The vacancy–silicon complex ($\mathrm{V_{O}}$–$\mathrm{Si_{Y}}$) in cubic yttrium sesquioxide (C1-symmetric defect with net charge -1) was studied in PBEsol at r2SCAN's lattice, where its mean distance from Si to 2 O neighbours (for the defect's Si) equals 1.741 Å.